Crystal; Symmetry; Method; V/N [Å^3/atom]
SrICl; Pnma; r2SCAN+rVV10; 30.6